Computed values

Crystal; Space group; Case; Functional; Result
monoclinic KLaC2O6; Cm, #8; -; PBEsol; "cell parameter a 6.367 Å; cell parameter along the b axis 5.181 Å; c-axis lattice parameter 8.337 Å; volumetric mass density 3.703 g/cm3; average nearest-neighbor distance 1.542 Å; β angle of the conventional unit cell 103.6 °"
orthorhombic CoNiSi2; Pmn2_1, #31; strained +1.12% in shear between [001] and [010]; LDA; "DOS within ~0.2 eV of EF 0.322 states/eV per atom; strain energy 0.726 meV per atom; shear stress σs 1.828 GPa"
tetragonal TiVCu3Pb3; P4mm, #99; -; PBE; "DOS within ~0.2 eV of EF 0.781 states/eV per atom; spin polarization near the Fermi level 38.00 %; largest on-site spin moment 2.007 μ_B"
cubic CsRbMnF6; F-43m, #216; -; PBE+U; total magnetic moment per atom 0.33 μB/atom